compound; space group; case; functional; remark; result
missing oxygen atom in amorphous In-Ga oxide with an In-to-Ga atomic ratio of 1:2; -; sample #4 (180 atoms), Fermi level at the CBM, relative to ½O2; HSE06 (relaxed in HSE06); "a learned potential made the glass; not checked against measurements"; min. E_f over sites (charge state +2) 2.25 eV
atomic N on the Mo/Si-terminated tetragonal MoSi2(110) surface; -; least strongly bound atom of the N adlayer (5.6 nm⁻², 3 per cell), lowest-energy site, other adatoms remaining on the surface; rev-vdW-DF2; -; "largest shift in a host atom's position caused by all nitrogen atoms in the cell 1.04 Å; substrate deformation energy per supercell caused by all its N atoms 1.65 eV"
Si-terminated CoSi2(111)/Ru(0001) coincidence interface containing interstitial B; -; 1 solute per 0.86 nm², 7:13 surface unit cell match, twist angle 5.2°, Ru strain 2% and 2%; RPBE; "the same calculation in r2SCAN missed its lab check; an idealized interface, with no sites tried inside the Ru; it's nearly two separate defects in one place; on the faces it's nearly two separate defects; the conductor would break within itself first"; Rice-Wang strengthening energy per solute atom (positive = strengthening, negative = embrittling), solute remaining on the CoSi2 surface 0.64 eV
attack of HF(aq) that breaks the Si–N bond of SiF3-NHSiF3 (a cluster representing silicon nitride); -; 3 extra explicit H2O, [etchant] = 1 M, associative alternative to the lowest pathway found; PBE0-D3(BJ)/SMD//B3LYP-D4; "this method missed its lab check; ωB97M-V's Si-N barriers are far below those from measured etch rates"; maximum Gibbs energy rise from the reactants or any minimum to a later transition state at 25 °C 28.9 kJ/mol
hydroxylated α-cristobalite SiO2(101) (single silanols, 4.9 OH/nm²); -; "Cl atom (in ClH3NSi; bonded to Si) of the adsorbed product of the step O-SiHCl2* + NH3 → O-SiHCl(NH2)* + HCl (earlier: SiHCl3 binds at O-H and loses Cl as HCl), coverage 0.61 × 10¹⁴ cm⁻²"; HSE06 ΔSCF on r²SCAN+rVV10 geometries; "not checked against measurements; the product may have lower forms"; Cl 2p3/2 core-level shift (CLS) from the line of Cl bound to Si in gas-phase SiHCl3 -0.60 eV
gaseous Ru(CO)(PMe3); -; name: carbonyl(trimethylphosphine)ruthenium; CCSD(T)//ωB97X-D3(BJ); "not checked against measurements; a ground state's spin is unsure; spin-contaminated"; adiabatic electron affinity E_ea 0.56 eV
the gas-phase oxidative addition Rh(C2H4)2(acac) + GeH4 → RhH(C2H4)2(GeH3)(acac); -; acac: acetylacetonate; ωB97X-D3(BJ); -; "Rh Hirshfeld charge (first reactant) 0.36 e; length of the reacting Ge–H bond in the second reactant 1.53 Å; Mayer bond order of the second reactant's reacting germanium–hydrogen bond 0.96; Hirshfeld charge on Ge in the second reactant 0.24 e"
monoclinic ZrO2; P21/c; scandium-chlorine pair (Sc_Zr–Cl_O), lowest formation energy configuration for each q; hybrid DFT (HSE06); "the supercell may bias an open shell's anisotropy; unreliable, as a carrier is only weakly bound; it may have changed its form; not checked against measurements"; defect level E(0/-1) − E_v, (001) biaxial strain of -2% 5.257 eV
amorphous Al2O3 on amorphous In3GaZn2O8; -; "O vacancy (charge +2; 3.3 Å into the amorphous Al2O3 from the interface; nearest its centre are Al at 2.1 Å, Al at 2.2 Å and O at 2.4 Å) in a stack"; PBEsol on HSE06 geometries; "atoms' shifts narrowly missed their lab check; one small model of the interface; includes a wider rearrangement of the stack"; "initial-state Al 2p binding energy shift due to the defect, for a single atom 2.1 Å from the defect centre 0.89 eV; initial-state Al 2p binding energy shift due to the defect, for a single atom 2.2 Å from the defect centre 0.33 eV; initial-state O 1s binding-energy shift caused by the defect (one atom 2.4 Å from the defect's centre, the 4th highest in value of 4 sorts there) 0.71 eV; defect-induced O 1s BE shift without final-state effects (one atom 2.4 Å from the defect center, 3rd highest signed value of the 4 site types there) 0.83 eV; initial-state O 1s core-electron binding energy shift (ΔCEBE) induced by the defect on one atom lying 2.4 Å from its centre, the 2nd of 4 classes at that radius from highest to lowest value 1.00 eV; defect-induced chemical shift of the oxygen 1s binding energy (initial state, one atom, highest value among 4 environments at 2.4 Å from the defect centre) 1.14 eV"
amorphous In-Ga-Zn-O (In:Ga:Zn = 3:1:1); -; "O atom (bonded to 3 In; 3.76 Å from the defect) at interstitial H (charge -1; as H on metal; nearest metals Zn at 1.6 Å, Ga at 1.8 Å, In at 3.1 Å, In at 3.3 Å and In at 3.3 Å)"; LAK on r²SCAN geometries; "such values missed their lab check; a learned potential made the glass; usually not the lowest form at this charge"; ¹⁷O quadrupolar coupling constant C_Q 5.21 MHz
NiSi; Pnma; freestanding 1.11 nm (001) film, 16 atomic planes, both sides ending in Si 0.59 Å above the adjacent Ni plane as cut, ordered H overlayer adsorbed on the upper side at 5.9 atoms nm⁻², current in the [010] direction at 300 K; PBEsol on rescaled r²SCAN geometries; not checked against measurements; "ballistic conductance per unit width at E − E_F = -0.2 eV 7.87 G₀/nm; ballistic conductance per unit width at E − E_F = -0.1 eV 7.84 G₀/nm; ballistic conductance per unit width at E − E_F = +0.1 eV 7.45 G₀/nm; ballistic conductance per unit width at E − E_F = +0.2 eV 6.83 G₀/nm"
4H-SiC; -; aluminum substitutional on carbon (Al_C), quasi-cubic C site, spin moment 2 μB in charge state +3 and 1 μB in charge state +2; hybrid DFT (HSE06); "the spin is unsure; the same atoms are lower as another defect; such energies were too low in their lab check"; "vertical optical emission energy, conduction band to defect, charge +3 before capture 2.03 eV; vertical electron photoionization energy of the defect in charge state +2 2.92 eV; E_em for hole capture at q = +2 (vertical, if radiative) 0.22 eV; vertical optical transition energy for hole ionization at q = +3 1.12 eV"